Relaxed structures from a DFT study of interstitial B at the Frank partial of vacancy type in Si (Fd-3m)

They can include metastable forms and reference structures, such as a clean host or a free molecule. Learned potentials proposed many of the starting structures, and made any amorphous part.

The defect in the dipole's cell (BSi616, charge +1), relaxed in r2SCAN:
617
Lattice="21.269 -20.057 -2.2998 19.0102 20.057 1.6686 0 0 15.3992" pbc="T T T"
Si 34.045 -6.059 -0.574
Si 34.064 -3.664 -0.586
Si 36.293 -2.791 -0.605
Si 31.872 -7.071 -0.536
Si 29.678 -3.274 -0.537
Si 22.996 -13.385 -0.359
Si 23.026 -11.033 -0.364
Si 29.715 -10.602 -0.442
Si 25.257 -10.166 -0.391
Si 25.29 -7.808 -0.388
Si 20.735 -7.3 -0.357
Si 27.485 -6.814 -0.419
Si 20.727 -4.993 -0.354
Si 27.529 -4.44 -0.396
Si 16.349 -4.167 -0.35
Si 22.927 -4.218 -0.358
Si 18.615 -1.133 -0.389
Si 18.436 -17.275 -0.329
Si 20.71 -16.522 -0.341
Si 20.739 -14.172 -0.338
Si 16.185 -13.321 -0.3
Si 16.198 -10.958 -0.295
Si 18.48 -10.341 -0.329
Si 18.496 -8.023 -0.338
Si 14.022 -6.878 -0.297
Si 14.042 -4.544 -0.334
Si 22.735 -1.939 -0.303
Si 11.761 -9.712 -0.199
Si 11.732 -7.323 -0.168
Si 24.836 -1.107 -0.203
Si 24.853 1.159 -0.159
Si 7.359 -6.048 -0.09
Si 9.664 -2.884 -0.05
Si 7.393 -3.631 -0.045
Si 2.815 -0.377 0.044
Si 7.312 0.44 0.131
Si 27.123 1.396 0.103
Si 9.549 -0.348 0.241
Si 30.812 0.338 1.192
Si 32.94 -2.886 1.345
Si 13.193 -1.367 1.266
Si 33.025 -0.445 1.265
Si 39.711 -0.378 1.32
Si 37.469 0.397 1.311
Si 30.741 -6.371 1.41
Si 30.786 -3.962 1.397
Si 15.473 -1.137 1.421
Si 30.626 2.9 1.378
Si 32.89 3.656 1.375
Si 32.92 6.077 1.409
Si 26.368 -13.261 1.54
Si 26.396 -10.886 1.53
Si 28.579 -9.894 1.493
Si 28.619 -7.508 1.495
Si 24.124 -7.139 1.541
Si 26.316 -3.861 1.535
Si 15.45 1.128 1.51
Si 28.552 7.357 1.478
Si 28.522 9.746 1.511
Si 21.856 -17.286 1.583
Si 24.116 -16.49 1.573
Si 17.318 -14.122 1.618
Si 24.138 -14.127 1.564
Si 19.595 -13.421 1.592
Si 19.622 -11.083 1.591
Si 21.877 -10.316 1.565
Si 15.109 -10.093 1.637
Si 21.897 -7.983 1.564
Si 15.107 -7.749 1.624
Si 17.397 -7.242 1.59
Si 17.419 -4.945 1.578
Si 24.126 -4.812 1.554
Si 19.636 -4.227 1.573
Si 12.972 -3.653 1.589
Si 19.601 -1.921 1.556
Si 21.739 -1.144 1.617
Si 21.702 1.156 1.649
Si 17.561 1.95 1.573
Si 23.941 4.195 1.626
Si 26.246 4.566 1.576
Si 19.555 5.008 1.644
Si 26.264 6.904 1.571
Si 21.783 8.047 1.63
Si 21.799 10.365 1.635
Si 24.079 10.987 1.589
Si 24.094 13.349 1.612
Si 12.835 -10.642 1.708
Si 26.075 -1.572 1.708
Si 23.842 1.924 1.743
Si 17.358 4.227 1.664
Si 12.774 4.418 1.733
Si 19.547 7.316 1.659
Si 14.99 7.806 1.708
Si 15.024 10.166 1.715
Si 17.25 11.045 1.681
Si 17.281 13.397 1.685
Si 19.535 14.191 1.659
Si 19.564 16.541 1.671
Si 21.836 17.297 1.659
Si 8.416 -6.99 1.818
Si 10.661 -6.364 1.782
Si 10.666 -3.946 1.832
Si 12.802 6.795 1.752
Si 10.57 10.585 1.776
Si 3.976 -3.545 1.907
Si 6.248 -2.799 1.897
Si 3.991 2.801 1.947
Si 10.693 3.143 1.93
Si 6.228 3.659 1.936
Si 6.239 6.053 1.911
Si 8.418 7.051 1.879
Si 6.192 -0.386 2.03
Si 27.696 0.128 2.047
Si 3.951 0.409 1.985
Si 10.573 0.678 2.222
Si 29.717 -0.686 3.005
Si 12.619 -0.117 3.134
Si 36.293 -2.791 3.249
Si 36.335 -0.397 3.229
Si 34.109 0.405 3.204
Si 31.879 -7.082 3.329
Si 34.047 -6.059 3.281
Si 34.066 -3.663 3.271
Si 29.597 -3.16 3.268
Si 34.032 2.821 3.287
Si 36.3 3.572 3.271
Si 29.62 3.977 3.33
Si 31.867 7.026 3.347
Si 29.717 -10.606 3.412
Si 27.48 -6.802 3.423
Si 27.513 -4.424 3.436
Si 16.458 -1.9 3.372
Si 14.239 1.584 3.433
Si 29.623 6.4 3.379
Si 18.431 -17.276 3.525
Si 20.707 -16.523 3.511
Si 20.737 -14.173 3.513
Si 22.994 -13.385 3.492
Si 16.182 -13.32 3.549
Si 23.026 -11.033 3.486
Si 18.48 -10.341 3.521
Si 25.255 -10.162 3.458
Si 18.496 -8.023 3.512
Si 25.288 -7.803 3.458
Si 20.735 -7.299 3.492
Si 20.729 -4.992 3.494
Si 14.039 -4.544 3.517
Si 16.345 -4.168 3.502
Si 22.929 -4.216 3.485
Si 22.743 -1.937 3.542
Si 18.6 -1.134 3.476
Si 18.543 1.166 3.513
Si 27.312 3.694 3.513
Si 22.858 4.974 3.548
Si 25.167 7.795 3.492
Si 25.169 10.136 3.504
Si 27.445 10.679 3.451
Si 22.958 14.15 3.547
Si 16.197 -10.958 3.555
Si 11.761 -9.707 3.65
Si 14.021 -6.878 3.554
Si 24.845 -1.108 3.611
Si 20.681 1.944 3.561
Si 13.975 3.866 3.631
Si 20.644 4.25 3.565
Si 16.161 4.82 3.6
Si 16.158 7.147 3.623
Si 22.882 7.272 3.551
Si 18.383 7.999 3.59
Si 18.401 10.332 3.599
Si 13.884 10.881 3.65
Si 20.653 11.106 3.567
Si 13.915 13.257 3.648
Si 20.681 13.444 3.578
Si 16.14 14.135 3.618
Si 16.164 16.498 3.619
Si 18.418 17.302 3.604
Si 11.731 -7.32 3.682
Si 24.824 1.159 3.694
Si 11.668 7.486 3.692
Si 11.707 9.874 3.695
Si 7.36 -6.047 3.759
Si 7.394 -3.631 3.804
Si 9.665 -2.883 3.799
Si 9.548 3.89 3.85
Si 9.56 6.32 3.802
Si 2.814 -0.379 3.903
Si 0.564 0.394 3.89
Si 27.099 1.408 3.855
Si 7.365 2.875 3.864
Si 7.313 0.44 3.98
Si 9.551 -0.347 4.089
Si 30.721 0.366 4.985
Si 13.189 -1.364 5.12
Si 32.954 -0.429 5.083
Si 30.723 -6.327 5.239
Si 30.739 -3.894 5.201
Si 32.913 -2.868 5.181
Si 39.689 -0.378 5.18
Si 37.435 0.396 5.176
Si 30.61 2.916 5.223
Si 32.88 3.659 5.221
Si 28.578 -9.884 5.339
Si 28.616 -7.494 5.336
Si 15.468 -1.137 5.28
Si 32.917 6.08 5.257
Si 28.55 7.366 5.322
Si 21.859 -17.285 5.432
Si 24.118 -16.488 5.422
Si 24.14 -14.125 5.413
Si 19.59 -13.424 5.442
Si 26.369 -13.257 5.389
Si 19.62 -11.085 5.441
Si 26.396 -10.88 5.378
Si 21.875 -10.317 5.415
Si 21.895 -7.984 5.413
Si 17.399 -7.24 5.44
Si 24.122 -7.139 5.388
Si 17.422 -4.942 5.428
Si 24.123 -4.811 5.401
Si 19.641 -4.224 5.423
Si 26.311 -3.861 5.377
Si 12.97 -3.651 5.44
Si 19.615 -1.919 5.411
Si 15.436 1.128 5.369
Si 17.542 1.952 5.438
Si 26.221 4.635 5.396
Si 26.252 6.956 5.41
Si 28.523 9.753 5.359
Si 24.076 10.998 5.439
Si 17.31 -14.125 5.468
Si 15.11 -10.091 5.487
Si 15.109 -7.747 5.474
Si 26.047 -1.575 5.535
Si 21.757 -1.144 5.469
Si 21.679 1.157 5.499
Si 17.353 4.23 5.514
Si 23.928 4.209 5.473
Si 19.549 5.013 5.494
Si 19.543 7.319 5.509
Si 21.779 8.052 5.48
Si 21.797 10.369 5.484
Si 17.251 11.043 5.533
Si 17.282 13.396 5.539
Si 24.093 13.356 5.461
Si 19.536 14.19 5.512
Si 19.564 16.54 5.526
Si 21.837 17.294 5.512
Si 12.836 -10.637 5.558
Si 10.661 -6.363 5.633
Si 23.811 1.94 5.581
Si 12.775 4.417 5.584
Si 12.803 6.795 5.604
Si 14.992 7.805 5.559
Si 15.024 10.165 5.568
Si 10.573 10.578 5.635
Si 8.416 -6.989 5.668
Si 10.666 -3.945 5.683
Si 6.25 -2.8 5.747
Si 8.42 7.049 5.731
Si 3.978 -3.548 5.76
Si 27.673 0.116 5.765
Si 3.959 0.408 5.835
Si 3.993 2.801 5.797
Si 10.693 3.144 5.781
Si 6.229 3.659 5.787
Si 6.24 6.052 5.763
Si 6.198 -0.387 5.88
Si 10.569 0.679 6.072
Si 29.654 -0.667 6.831
Si 12.612 -0.118 6.987
Si 34.033 -6.046 7.129
Si 34.036 -3.649 7.114
Si 29.581 -3.139 7.111
Si 36.27 -2.788 7.098
Si 36.264 -0.394 7.089
Si 34.001 0.403 7.063
Si 34.008 2.821 7.137
Si 36.286 3.567 7.122
Si 31.857 -7.051 7.165
Si 16.469 -1.899 7.226
Si 29.603 4 7.171
Si 29.62 6.416 7.229
Si 31.865 7.032 7.195
Si 22.994 -13.383 7.341
Si 23.026 -11.031 7.335
Si 29.715 -10.6 7.258
Si 25.255 -10.16 7.308
Si 25.289 -7.8 7.306
Si 20.738 -7.297 7.342
Si 27.478 -6.799 7.269
Si 20.733 -4.99 7.345
Si 27.513 -4.42 7.277
Si 22.934 -4.212 7.336
Si 18.613 -1.133 7.331
Si 14.231 1.583 7.292
Si 27.28 3.795 7.316
Si 25.159 7.816 7.342
Si 27.445 10.681 7.301
Si 18.431 -17.276 7.369
Si 20.706 -16.522 7.359
Si 20.737 -14.172 7.362
Si 16.175 -13.323 7.4
Si 16.195 -10.96 7.405
Si 18.478 -10.341 7.371
Si 18.497 -8.022 7.362
Si 14.022 -6.877 7.404
Si 14.041 -4.543 7.367
Si 16.347 -4.167 7.353
Si 22.766 -1.932 7.399
Si 18.543 1.167 7.368
Si 20.68 1.947 7.419
Si 20.638 4.252 7.414
Si 22.847 4.983 7.396
Si 22.878 7.279 7.4
Si 18.384 7.998 7.444
Si 25.165 10.15 7.355
Si 20.656 11.104 7.419
Si 20.684 13.442 7.43
Si 22.96 14.146 7.401
Si 11.761 -9.707 7.501
Si 11.732 -7.32 7.533
Si 24.875 -1.104 7.471
Si 24.775 1.165 7.534
Si 27.042 1.517 7.459
Si 13.975 3.866 7.484
Si 16.162 4.82 7.454
Si 16.159 7.147 7.475
Si 11.669 7.484 7.546
Si 18.404 10.33 7.451
Si 13.884 10.882 7.503
Si 13.912 13.26 7.503
Si 16.137 14.137 7.471
Si 16.157 16.5 7.474
Si 18.413 17.302 7.458
Si 7.36 -6.049 7.611
Si 9.665 -2.884 7.65
Si 11.708 9.872 7.552
Si 7.395 -3.632 7.655
Si 2.819 -0.38 7.748
Si 0.571 0.395 7.732
Si 7.366 2.874 7.714
Si 9.549 3.889 7.701
Si 9.561 6.318 7.654
Si 7.314 0.439 7.831
Si 9.551 -0.348 7.94
Si 30.526 0.401 8.869
Si 32.887 -2.868 9.042
Si 13.187 -1.366 8.969
Si 32.831 -0.43 8.966
Si 39.695 -0.379 9.013
Si 37.443 0.396 8.998
Si 30.71 -6.319 9.094
Si 30.712 -3.88 9.058
Si 15.465 -1.137 9.126
Si 30.57 2.943 9.083
Si 32.86 3.658 9.069
Si 32.907 6.078 9.107
Si 26.368 -13.258 9.238
Si 26.395 -10.882 9.226
Si 28.576 -9.884 9.188
Si 28.609 -7.495 9.185
Si 24.135 -7.121 9.238
Si 24.144 -4.786 9.248
Si 26.343 -3.825 9.223
Si 15.44 1.128 9.223
Si 26.211 4.664 9.248
Si 28.546 7.368 9.177
Si 28.523 9.754 9.211
Si 21.858 -17.286 9.279
Si 24.118 -16.488 9.27
Si 17.313 -14.122 9.315
Si 24.139 -14.126 9.262
Si 19.593 -13.42 9.291
Si 19.624 -11.079 9.29
Si 21.88 -10.308 9.265
Si 15.104 -10.098 9.337
Si 21.905 -7.973 9.261
Si 15.107 -7.751 9.324
Si 17.398 -7.241 9.29
Si 17.423 -4.943 9.279
Si 19.644 -4.223 9.273
Si 12.97 -3.653 9.29
Si 19.634 -1.917 9.266
Si 21.78 -1.138 9.325
Si 17.548 1.951 9.295
Si 23.926 4.209 9.31
Si 26.246 6.974 9.256
Si 21.782 8.049 9.336
Si 21.799 10.366 9.338
Si 24.079 10.99 9.3
Si 24.095 13.35 9.318
Si 12.828 -10.649 9.408
Si 26.165 -1.514 9.367
Si 21.692 1.162 9.351
Si 17.358 4.229 9.368
Si 12.776 4.415 9.435
Si 19.555 5.011 9.351
Si 19.546 7.317 9.363
Si 14.993 7.804 9.41
Si 15.027 10.164 9.418
Si 17.253 11.043 9.383
Si 17.284 13.395 9.388
Si 19.538 14.189 9.362
Si 19.567 16.539 9.374
Si 21.839 17.294 9.362
Si 8.416 -6.992 9.519
Si 10.66 -6.365 9.483
Si 10.665 -3.947 9.533
Si 27.474 0.493 9.485
Si 23.827 1.938 9.463
Si 12.805 6.79 9.454
Si 10.564 10.597 9.478
Si 3.979 -3.548 9.61
Si 6.25 -2.8 9.598
Si 3.994 2.802 9.646
Si 10.693 3.142 9.631
Si 6.23 3.66 9.636
Si 6.24 6.054 9.611
Si 8.419 7.053 9.579
Si 6.197 -0.387 9.73
Si 3.959 0.409 9.683
Si 10.569 0.678 9.922
Si 12.612 -0.119 10.837
Si 36.281 -2.79 10.938
Si 29.647 -0.708 10.865
Si 36.296 -0.397 10.903
Si 34.051 0.408 10.861
Si 31.867 -7.069 11.001
Si 34.039 -6.053 10.971
Si 34.05 -3.656 10.953
Si 29.561 -3.19 11.013
B 26.919 1.682 10.975
Si 34.014 2.823 10.974
Si 36.291 3.57 10.967
Si 29.546 3.969 11.035
Si 31.848 7.014 11.046
Si 29.715 -10.601 11.106
Si 27.471 -6.812 11.122
Si 27.485 -4.437 11.143
Si 16.463 -1.9 11.07
Si 14.23 1.582 11.142
Si 27.226 3.637 11.092
Si 29.597 6.393 11.086
Si 18.432 -17.276 11.216
Si 20.707 -16.523 11.206
Si 20.737 -14.173 11.21
Si 22.994 -13.385 11.189
Si 16.181 -13.323 11.248
Si 23.024 -11.034 11.185
Si 18.483 -10.336 11.22
Si 25.253 -10.166 11.156
Si 18.505 -8.014 11.211
Si 25.282 -7.808 11.158
Si 20.749 -7.283 11.19
Si 20.752 -4.971 11.192
Si 14.039 -4.546 11.217
Si 16.346 -4.169 11.201
Si 22.96 -4.185 11.183
Si 22.854 -1.893 11.241
Si 18.606 -1.134 11.172
Si 18.558 1.166 11.223
Si 25.172 7.787 11.214
Si 25.171 10.129 11.218
Si 27.445 10.677 11.154
Si 16.198 -10.957 11.254
Si 14.02 -6.88 11.253
Si 24.98 -1.039 11.31
Si 25.015 1.237 11.329
Si 20.701 1.941 11.277
Si 13.976 3.865 11.334
Si 20.653 4.247 11.269
Si 16.163 4.819 11.304
Si 22.868 4.97 11.253
Si 16.16 7.146 11.325
Si 22.885 7.268 11.254
Si 18.385 7.998 11.295
Si 18.404 10.33 11.302
Si 13.882 10.883 11.347
Si 20.656 11.103 11.271
Si 13.911 13.261 11.343
Si 20.684 13.442 11.28
Si 16.136 14.137 11.315
Si 22.96 14.146 11.252
Si 16.156 16.5 11.313
Si 18.413 17.302 11.301
Si 11.758 -9.714 11.35
Si 11.73 -7.325 11.382
Si 11.667 7.486 11.389
Si 11.706 9.875 11.389
Si 7.36 -6.05 11.461
Si 7.394 -3.632 11.505
Si 9.664 -2.884 11.5
Si 9.548 3.89 11.549
Si 9.56 6.32 11.501
Si 2.817 -0.378 11.595
Si 0.568 0.395 11.575
Si 7.365 2.875 11.563
Si 7.314 0.44 11.68
Si 9.55 -0.348 11.79
Si 28.089 0.603 12.023
Si 13.186 -1.367 12.818
Si 33.04 -0.436 12.809
Si 30.811 0.322 12.8
Si 37.444 0.396 12.84
Si 30.734 -6.357 12.932
Si 30.77 -3.938 12.902
Si 32.933 -2.879 12.887
Si 39.695 -0.377 12.858
Si 30.589 2.923 12.933
Si 32.878 3.652 12.916
Si 28.578 -9.887 13.038
Si 28.615 -7.498 13.036
Si 15.464 -1.138 12.973
Si 32.911 6.077 12.956
Si 28.547 7.358 13.031
Si 21.858 -17.285 13.129
Si 24.117 -16.489 13.12
Si 24.139 -14.126 13.112
Si 19.593 -13.423 13.14
Si 26.368 -13.258 13.088
Si 19.62 -11.085 13.14
Si 26.396 -10.883 13.076
Si 21.874 -10.32 13.114
Si 21.892 -7.989 13.114
Si 17.402 -7.238 13.138
Si 24.118 -7.155 13.093
Si 17.428 -4.94 13.125
Si 24.11 -4.832 13.11
Si 19.649 -4.22 13.118
Si 26.301 -3.917 13.105
Si 12.969 -3.654 13.14
Si 19.638 -1.915 13.095
Si 21.787 -1.139 13.146
Si 15.44 1.126 13.071
Si 17.547 1.95 13.14
Si 26.254 4.536 13.087
Si 26.268 6.88 13.114
Si 28.519 9.746 13.062
Si 17.316 -14.123 13.166
Si 15.11 -10.093 13.187
Si 15.111 -7.747 13.172
Si 21.782 1.161 13.178
Si 17.36 4.228 13.216
Si 23.948 4.2 13.18
Si 19.558 5.009 13.198
Si 19.548 7.316 13.212
Si 21.785 8.045 13.185
Si 21.8 10.363 13.188
Si 17.25 11.044 13.231
Si 24.081 10.987 13.151
Si 24.096 13.348 13.168
Si 17.281 13.396 13.235
Si 19.536 14.19 13.21
Si 19.564 16.54 13.221
Si 21.837 17.296 13.209
Si 12.836 -10.643 13.258
Si 10.659 -6.367 13.332
Si 26.044 -1.643 13.298
Si 23.945 1.925 13.251
Si 12.774 4.418 13.283
Si 12.802 6.795 13.301
Si 14.991 7.806 13.258
Si 15.024 10.165 13.265
Si 10.568 10.586 13.319
Si 8.415 -6.994 13.369
Si 10.665 -3.948 13.382
Si 6.249 -2.799 13.446
Si 8.418 7.051 13.428
Si 3.977 -3.546 13.458
Si 3.957 0.41 13.531
Si 3.993 2.802 13.495
Si 10.693 3.143 13.48
Si 6.229 3.66 13.485
Si 6.239 6.054 13.46
Si 6.196 -0.387 13.579
Si 10.569 0.678 13.772
Si 27.797 -0.268 14.071
Si 29.92 -0.859 14.697
Si 12.612 -0.119 14.686
Si 36.344 -0.397 14.775
Si 34.12 0.405 14.759
Si 34.027 2.82 14.833
Si 36.297 3.571 14.817
Si 16.47 -1.898 14.914
Si 29.622 3.977 14.896
Si 29.622 6.401 14.932
Si 31.867 7.023 14.899
Si 14.23 1.583 14.989
Si 27.319 3.669 15.041
Si 25.179 7.764 15.047
Si 27.445 10.675 15.003
Si 18.583 1.167 15.052
Si 20.733 1.939 15.092
Si 20.654 4.244 15.115
Si 22.866 4.968 15.103
Si 22.889 7.266 15.103
Si 18.383 7.999 15.142
Si 25.175 10.113 15.058
Si 18.402 10.331 15.149
Si 20.655 11.104 15.118
Si 20.682 13.443 15.128
Si 22.958 14.149 15.099
Si 18.414 17.303 15.149
Si 13.975 3.867 15.182
Si 16.162 4.82 15.151
Si 16.159 7.147 15.173
Si 11.666 7.488 15.239
Si 11.705 9.876 15.24
Si 13.882 10.883 15.196
Si 13.911 13.26 15.192
Si 16.136 14.137 15.164
Si 16.158 16.501 15.162
Si 0.566 0.395 15.424
Si 7.364 2.875 15.413
Si 9.547 3.89 15.399
Si 9.559 6.32 15.351
